Simulation summary

Q: What does LDA give for Ta2VMoGa2 [P-4m2] (using the Hf2VMoGa2 cell parameters)?
A: The theoretical electronic band gap is 0.00 eV.